Simulation summary

Task: estimate the PBE+D3(BJ) result for MoWS2Se2 [P-6m2] (1 + 1 superlattice).
Answer: elastic constant C13 12.17 GPa, elastic constant C33 68.08 GPa, elastic constant C44 23.03 GPa and Poisson's ratio (Hill average) 0.197